[WC] MnNi3 in Pmmm, #47 (remark: doubtful: it includes the strain energy of another functional's geometry): energy of formation = 0.00 eV/atom
[WC] NaLiCu2Se2 in P4mm, #99: elastic constant C33 = 49.27 GPa, elastic constant C44 = 17.77 GPa, Poisson's ratio (Hill average) = 0.292, longitudinal speed of sound in a polycrystal = 3.714 km/s, transverse speed of sound in a polycrystal = 2.012 km/s, elastic Debye temperature = 257.1 K
[GGA-PBEsol] NbAu in P4/nmm, #129, in the unit cell of NbW: density of states within about 0.2 eV of the Fermi level = 0.642 states/eV per atom
[GGA-PBE] Mg2SnSiO6 in R3, +3.6% uniaxial strain along [0001], other dimensions held: lowest optical phonon at the zone centre (negative if imaginary) = 176.0 cm⁻¹, mean electronic relative permittivity = 3.579, long-wavelength refractive index (mean over directions) = 1.892, birefringence (extraordinary less ordinary index) = -0.098
[revPBE] NbWAsP3 in Cm, #8, under 4 GPa pressure: density of states within about 0.2 eV of the Fermi level = 0.388 states/eV per atom
[r²SCAN] InGa4Al3N8 in Cm: hole mass (harmonic mean over directions) = 0.715 m_e
[PBE+D3(BJ)] TiSn2Se6 in C2/m, #12, under uniaxial strain of -1.5% in the [010] direction: longest distance from Ti to its first shell of neighbours = 2.586 Å, mean transverse strain = 0.570 %
[GGA-PBEsol] Li3N in P6/mmm, +0.5% uniaxial strain along [0001] (remark: doubtful): lowest optical phonon at the zone centre (negative if imaginary) = -98.27 cm⁻¹, mean electronic relative permittivity = 5.987, long-wavelength refractive index (mean over directions) = 2.447; vs experiment: unstrained Li3N (P6/mmm): refractive index = 2.12 (at 589 nm, only one index listed)